Relaxed structures from a DFT study of Sb on Ge's site next to Si on Ge's site in Ge (Fd-3m); at the measured lattice

They can include metastable forms, forms that only their symmetry keeps from distorting, and reference structures, such as a clean host or a free molecule. Many lattices were held, and may come from another functional. Learned potentials proposed many of the starting structures, and made any amorphous part.

A supercell with the defect (62 Ge, 1 Sb and 1 Si atoms, charge +1), relaxed in r2SCAN:
64
Lattice="-11.3141 0.0001 0 -0.0001 11.3155 0 0 0 -11.3156" pbc="T T T"
Ge -4.953 0.71 -10.619
Ge -7.772 3.546 -10.606
Ge -2.124 3.535 -10.619
Ge -4.968 6.348 -10.598
Ge -10.612 6.356 -10.61
Ge -7.771 9.194 -10.609
Ge -10.508 0.811 -10.521
Ge -2.232 9.088 -10.503
Ge -6.361 2.126 -9.2
Ge -0.724 2.149 -9.168
Ge -3.539 4.943 -9.197
Ge -9.191 4.954 -9.195
Ge -0.696 7.747 -9.161
Ge -6.369 7.776 -9.191
Ge -9.166 10.595 -9.167
Ge -3.572 10.624 -9.163
Ge -7.765 0.712 -7.768
Ge -2.124 0.705 -7.77
Ge -10.606 3.549 -7.772
Ge -4.956 3.537 -7.781
Ge -2.136 6.346 -7.76
Ge -7.783 6.364 -7.778
Ge -10.612 9.195 -7.771
Ge -4.968 9.184 -7.763
Ge -9.191 2.131 -6.368
Ge -3.539 2.129 -6.371
Ge -0.708 4.944 -6.358
Ge -6.364 4.956 -6.37
Ge -9.191 7.781 -6.368
Ge -3.539 7.783 -6.357
Ge -6.359 10.613 -6.358
Ge -0.708 10.61 -6.364
Ge -10.615 0.715 -4.96
Ge -4.952 0.717 -4.955
Ge -7.78 3.542 -4.957
Ge -2.132 3.538 -4.953
Ge -10.606 6.357 -4.963
Ge -4.956 6.367 -4.951
Ge -7.772 9.192 -4.961
Ge -2.124 9.204 -4.95
Ge -0.724 7.754 -3.564
Ge -9.164 10.64 -3.569
Ge -6.362 2.134 -3.548
Ge -0.716 2.124 -3.538
Ge -9.191 4.954 -3.544
Ge -3.539 4.957 -3.543
Ge -6.361 7.786 -3.54
Ge -3.536 10.628 -3.539
Si -2.197 0.789 -2.204
Ge -10.508 9.107 -2.225
Ge -7.762 0.713 -2.128
Ge -10.615 3.546 -2.13
Ge -4.951 3.54 -2.131
Ge -7.764 6.353 -2.127
Ge -2.124 6.356 -2.119
Ge -4.952 9.204 -2.125
Ge -3.536 2.125 -0.726
Ge -9.164 2.155 -0.738
Ge -6.359 4.944 -0.711
Ge -0.708 4.95 -0.709
Ge -3.571 7.749 -0.722
Ge -9.165 7.753 -0.693
Ge -6.364 10.611 -0.709
Sb -0.724 10.609 -0.707

A supercell with the defect (62 Ge, 1 Sb and 1 Si atoms, charge +1), relaxed in HSE06:
64
Lattice="-11.3141 0.0001 0 -0.0001 11.3155 0 0 0 -11.3156" pbc="T T T"
Ge -4.954 0.71 -10.617
Ge -7.773 3.545 -10.605
Ge -2.124 3.536 -10.617
Ge -10.611 6.358 -10.61
Ge -4.965 6.351 -10.6
Ge -7.772 9.194 -10.609
Ge -10.515 0.808 -10.526
Ge -2.229 9.094 -10.509
Ge -6.361 2.126 -9.198
Ge -0.723 2.149 -9.17
Ge -3.539 4.946 -9.196
Ge -9.19 4.955 -9.195
Ge -6.367 7.778 -9.192
Ge -0.694 7.752 -9.166
Ge -9.17 10.596 -9.172
Ge -3.568 10.625 -9.165
Ge -7.769 0.711 -7.77
Ge -2.123 0.705 -7.771
Ge -10.605 3.547 -7.772
Ge -4.954 3.536 -7.779
Ge -2.133 6.35 -7.765
Ge -7.781 6.363 -7.778
Ge -10.611 9.195 -7.772
Ge -4.965 9.185 -7.766
Ge -9.191 2.129 -6.367
Ge -3.537 2.127 -6.369
Ge -0.707 4.947 -6.361
Ge -6.363 4.954 -6.368
Ge -9.19 7.78 -6.369
Ge -3.539 7.782 -6.36
Ge -6.36 10.612 -6.361
Ge -0.707 10.61 -6.366
Ge -10.615 0.712 -4.958
Ge -4.952 0.713 -4.953
Ge -7.779 3.539 -4.953
Ge -2.129 3.537 -4.952
Ge -10.605 6.357 -4.961
Ge -4.954 6.364 -4.95
Ge -7.773 9.191 -4.959
Ge -2.124 9.202 -4.951
Ge -0.723 7.756 -3.563
Ge -9.166 10.638 -3.567
Ge -6.361 2.131 -3.545
Ge -0.714 2.123 -3.537
Ge -9.191 4.952 -3.543
Ge -3.537 4.954 -3.541
Ge -6.361 7.784 -3.54
Ge -3.535 10.623 -3.539
Si -2.199 0.789 -2.204
Ge -10.515 9.112 -2.222
Ge -7.765 0.71 -2.125
Ge -10.615 3.543 -2.127
Ge -4.952 3.538 -2.127
Ge -7.769 6.355 -2.126
Ge -2.123 6.357 -2.12
Ge -4.954 9.202 -2.124
Ge -3.535 2.124 -0.722
Ge -9.165 2.153 -0.737
Ge -6.36 4.946 -0.71
Ge -0.707 4.951 -0.708
Ge -9.17 7.758 -0.694
Ge -3.568 7.751 -0.724
Ge -6.363 10.61 -0.709
Sb -0.729 10.615 -0.714

A supercell with the defect (62 Ge, 1 Sb and 1 Si atoms, charge +1), relaxed in PBEsol:
64
Lattice="-11.3141 0.0001 0 -0.0001 11.3155 0 0 0 -11.3156" pbc="T T T"
Ge -4.954 0.71 -10.617
Ge -7.773 3.545 -10.606
Ge -2.124 3.536 -10.617
Ge -4.967 6.35 -10.599
Ge -10.611 6.358 -10.61
Ge -7.773 9.194 -10.609
Ge -10.511 0.812 -10.524
Ge -2.235 9.088 -10.502
Ge -6.361 2.127 -9.198
Ge -0.724 2.15 -9.169
Ge -3.539 4.946 -9.196
Ge -9.19 4.955 -9.195
Ge -0.695 7.749 -9.163
Ge -6.368 7.778 -9.192
Ge -9.168 10.596 -9.17
Ge -3.571 10.626 -9.163
Ge -7.768 0.711 -7.77
Ge -2.123 0.705 -7.771
Ge -10.605 3.547 -7.773
Ge -4.954 3.536 -7.779
Ge -2.134 6.348 -7.763
Ge -7.781 6.363 -7.778
Ge -10.611 9.195 -7.772
Ge -4.967 9.184 -7.764
Ge -9.19 2.13 -6.368
Ge -3.537 2.127 -6.369
Ge -0.707 4.946 -6.36
Ge -6.363 4.954 -6.368
Ge -9.19 7.781 -6.369
Ge -3.539 7.782 -6.359
Ge -6.36 10.612 -6.36
Ge -0.707 10.61 -6.365
Ge -10.614 0.714 -4.96
Ge -4.952 0.713 -4.954
Ge -7.779 3.539 -4.954
Ge -2.129 3.537 -4.952
Ge -10.605 6.358 -4.962
Ge -4.954 6.364 -4.95
Ge -7.773 9.191 -4.959
Ge -2.124 9.202 -4.951
Ge -0.724 7.755 -3.564
Ge -9.164 10.642 -3.569
Ge -6.36 2.132 -3.546
Ge -0.712 2.124 -3.538
Ge -9.19 4.954 -3.544
Ge -3.537 4.955 -3.541
Ge -6.361 7.784 -3.541
Ge -3.536 10.623 -3.54
Si -2.201 0.792 -2.207
Ge -10.51 9.109 -2.227
Ge -7.763 0.711 -2.126
Ge -10.614 3.546 -2.128
Ge -4.951 3.539 -2.128
Ge -7.768 6.355 -2.126
Ge -2.123 6.356 -2.119
Ge -4.954 9.202 -2.125
Ge -3.535 2.125 -0.722
Ge -9.165 2.154 -0.74
Ge -6.36 4.945 -0.711
Ge -0.707 4.951 -0.708
Ge -3.571 7.749 -0.724
Ge -9.168 7.756 -0.694
Ge -6.363 10.61 -0.708
Sb -0.729 10.61 -0.709

A supercell with the defect (62 Ge, 1 Sb and 1 Si atoms, charge +1), relaxed in RPBE:
64
Lattice="-11.3141 0.0001 0 -0.0001 11.3155 0 0 0 -11.3156" pbc="T T T"
Ge -4.953 0.711 -10.619
Ge -7.774 3.544 -10.606
Ge -2.124 3.535 -10.618
Ge -10.611 6.358 -10.611
Ge -4.966 6.35 -10.599
Ge -7.772 9.195 -10.61
Ge -10.512 0.811 -10.525
Ge -2.234 9.089 -10.504
Ge -6.361 2.126 -9.199
Ge -0.725 2.149 -9.169
Ge -3.538 4.945 -9.197
Ge -9.191 4.955 -9.195
Ge -0.694 7.749 -9.164
Ge -6.368 7.778 -9.192
Ge -9.169 10.595 -9.171
Ge -3.571 10.627 -9.164
Ge -7.768 0.711 -7.77
Ge -2.122 0.705 -7.771
Ge -10.605 3.547 -7.774
Ge -4.954 3.536 -7.78
Ge -2.134 6.348 -7.763
Ge -7.781 6.363 -7.778
Ge -10.611 9.196 -7.773
Ge -4.967 9.184 -7.765
Ge -9.191 2.13 -6.368
Ge -3.537 2.127 -6.369
Ge -0.707 4.945 -6.359
Ge -6.363 4.954 -6.368
Ge -9.191 7.781 -6.369
Ge -3.538 7.783 -6.359
Ge -6.36 10.612 -6.358
Ge -0.707 10.609 -6.365
Ge -10.616 0.715 -4.96
Ge -4.95 0.714 -4.952
Ge -7.779 3.54 -4.954
Ge -2.13 3.536 -4.95
Ge -10.605 6.359 -4.962
Ge -4.954 6.365 -4.95
Ge -7.774 9.191 -4.959
Ge -2.124 9.204 -4.95
Ge -0.725 7.755 -3.563
Ge -9.165 10.643 -3.568
Ge -6.36 2.132 -3.546
Ge -0.717 2.12 -3.534
Ge -9.191 4.954 -3.544
Ge -3.537 4.955 -3.541
Ge -6.361 7.785 -3.54
Ge -3.531 10.627 -3.535
Si -2.198 0.789 -2.204
Ge -10.511 9.111 -2.226
Ge -7.762 0.711 -2.126
Ge -10.616 3.545 -2.129
Ge -4.949 3.538 -2.128
Ge -7.767 6.355 -2.126
Ge -2.122 6.357 -2.119
Ge -4.952 9.204 -2.125
Ge -3.531 2.121 -0.726
Ge -9.165 2.154 -0.741
Ge -6.359 4.944 -0.71
Ge -0.707 4.951 -0.708
Ge -3.571 7.75 -0.725
Ge -9.169 7.757 -0.693
Ge -6.363 10.61 -0.708
Sb -0.731 10.612 -0.711
